First-principles data

Calculations on the reaction B-C + HBr → B-Br + H-C of one molecule with one B-C bond in amorphous SiBCN with 8% H (modelled as Si28B24N54C8H10) (at one 1.61 Å bond picked for a low transition state and for a low product, with the attacked B bonded to 2 N and 1 C, and the leaving C to 4 B at angles of 109°, 111° and 118° to the bond) with r2SCAN+rVV10 (remark: barely checked against measurements; the glass is a bond-switching model; this glass's gap and easiest reactions may be those of defects; probably about 0.2 eV too low, to judge by coupled cluster on molecules) yield a transition-state energy (relative to the free gas and the empty glass) of 1.38 eV and an activation barrier (from the molecule's lowest state beside the bond) of 2.14 eV. With PBE0-D3(BJ) on r2SCAN+rVV10 geometries, we obtain for the reaction Si-O + H2 → Si-H + H-O of one molecule with one Si-O bond in Si₄O₅N₂ (amorphous) (attack on Si bonded to 2 O and 2 N, cleaving one typical 1.63 Å bond to O that bridges 2 Si at 152°) (remark: barely checked against measurements; a learned potential made the glass; probably about 0.2 eV too low, to judge by coupled cluster on molecules; the highest of 2 saddles) a transition-state energy (relative to the free gas and the empty glass) of 2.63 eV and an activation barrier (from the molecule's lowest state beside the bond) of 2.80 eV. With HSE06-D3(BJ)//r2SCAN+rVV10 with a CCSD(T) cluster correction, we obtain for the etch step (*N)3Si(NH2) + HCl(g) → (*N)3SiCl + NH3(g) (HCl replacing NH2) on β-Si3N4(10-10) with 4.5 NH2 and 4.5 NH per nm² (1.32 nm² cell) (remark: r2SCAN+rVV10 missed its lab check on barriers; a higher saddle may lie on the way; a lower path may exist; the saddle covers only a later part of the step) a transition-state energy (relative to the separated reactants) of 0.05 eV. With r2SCAN on r2SCAN+rVV10 geometries, we obtain for the reaction Ca-O + NH3 → Ca-NH2 + H-O of one molecule with one Ca-O bond in CaMgSi₂O₆ (amorphous) (3-bond average, typical sites) (remark: barely checked against measurements; a learned potential made the glass; probably about 0.2 eV too low, to judge by coupled cluster on molecules; the search is unsure in glasses with a metal; many such bonds gave no path; at some sites the attacked bond doesn't fully break; at some sites it includes a lasting rearrangement of the glass; at some sites a higher saddle may lie on the way) a transition-state energy (relative to the free gas and the empty glass) of 2.11 eV. With HSE06-D3(BJ)//r2SCAN+rVV10, we obtain for the etch step (*Ge)2GeI2 + I(g) → (*Ge)GeI3 + *Ge• (I• breaking the Ge-Ge back bond; once the site has reacted with 1 HI) on mono-H-terminated Ge(111), one H per top-layer Ge (A = 1.25 nm² per surface cell) (remark: this method missed its lab check on barriers; its electronic state is in doubt; semilocal DFT tends to lower or remove radicals' barriers; without the halogen atom's spin-orbit coupling) a transition-state energy (relative to the separated reactants) of -0.21 eV. With r2SCAN+rVV10, we obtain for the reaction SiH2(g) → SiH2* (addition to dangling bonds; the Si atom bridges the two sites) at two neighbouring top atoms (bare C and bare C) on otherwise H-covered diamond(111) (0.88 nm² cell) (remark: this method missed its lab check on barriers; a lower path may exist; a spin crossing wasn't calculated; a structure isn't fully relaxed; its electronic state is in doubt) a transition-state energy (relative to the separated reactants) of -2.76 eV. Calculations on the reaction Ge-Ge + HF → Ge-F + H-Ge of one molecule with one Ge-Ge bond in GeSe (amorphous) (representative site, bond length 2.55 Å, first shell of attacked Ge: 2 Se + 2 Ge, first shell of leaving Ge: 3 Se + 1 Ge at 105°, 115°, 132° to the bond) with r2SCAN on r2SCAN+rVV10 geometries (remark: barely checked against measurements; a learned potential made the glass; probably about 0.2 eV too low, to judge by coupled cluster on molecules) yield a transition-state energy (relative to the free gas and the empty glass) of 1.40 eV and an activation barrier (from the molecule's lowest state beside the bond) of 1.00 eV. Calculations on the reaction Si-O + H2 → Si-H + H-O of one molecule with one Si-O bond in Zn₂SiO₄ (amorphous) (min. found across such bonds) with rev-vdW-DF2 on r2SCAN+rVV10 geometries (remark: barely checked against measurements; a learned potential made the glass; probably about 0.2 eV too low, to judge by coupled cluster on molecules; the search is unsure in glasses with a metal; reducing the cations instead may be far more favourable; a higher saddle may lie on the way) yield a transition-state energy (relative to the free gas and the empty glass) of 1.07 eV.